Calculations on an In atom (neighbours O at 2.06, 2.07, 2.12, 2.19 and 2.19 Å; nearest metal Ga at 2.90 Å; 4.53 Å from the defect) at an O vacancy (charge +1; the missing O was bonded to 2 In and 1 Ga; nearest metals Ga at 1.7 Å, In at 2.0 Å, In at 2.3 Å, Ga at 3.3 Å and Zn at 3.8 Å) in low-density amorphous InGaZnO4 (4.75 g/cm³) with r2SCAN (remark: not checked against measurements; a learned potential made the glass; this method's Ga and In couplings were 30 to 70% too small in two measured radicals; the isotropic part lacks core polarization; this form is never the stable one in HSE06) yield an isotropic hyperfine constant A_iso of ¹¹⁵In of 60.7 MHz, a principal ¹¹⁵In hyperfine coupling constant of least magnitude of 59.1 MHz, a principal hyperfine parameter Aii of ¹¹⁵In (second largest in magnitude) of 59.3 MHz and an A_max(¹¹⁵In) (hyperfine principal value of largest magnitude) of 63.8 MHz.